Calculated properties

Task: estimate the DFT-PBEsol result for MgGeSSe in R3m (remark: without LO-TO splitting).
Answer: top zone-centre optical mode 261 1/cm

Q: What does DFT-PBE give for L10 CoPt in P4/mmm (remark: without LO-TO splitting)?
A: The top zone-centre optical mode is 217 1/cm.

Task: estimate the MACE-MPA-0 (machine-learned potential) result for Zn6S3Se2Te in P3m1 (remark: without LO-TO splitting).
Answer: top zone-centre optical mode 307 1/cm

Task: estimate the MACE-MPA-0 (machine-learned potential) result for ScBiTi2O6 in R3 (remark: without LO-TO splitting).
Answer: top zone-centre optical mode 484 1/cm

Q: What does PET-OMat-S (machine-learned potential) give for CaMg2Bi2 in P-3m1 (ε_[1-100] = -1%, uniaxial) (remark: without LO-TO splitting)?
A: The top zone-centre optical mode is 225 1/cm.

Q: What does PET-OMAD-S (machine-learned potential) give for GaAlSb2 in P-4m2 (at 1 GPa) (remark: without LO-TO splitting)?
A: The top zone-centre optical mode is 330 1/cm.

Q: What does PET-MAD-S 1.6+D3(BJ) (machine-learned potential) give for Zn2SeTe in R3m (remark: without LO-TO splitting)?
A: The top zone-centre optical mode is 215 1/cm.

Task: estimate the DFT-PBEsol result for rock-salt PbSe in Fm-3m (remark: without LO-TO splitting).
Answer: top zone-centre optical mode 54 1/cm
Measurements on PbSe (Fm-3m) find a zone-centre TO phonon of 44 cm⁻¹ (NaCl type, 77 K).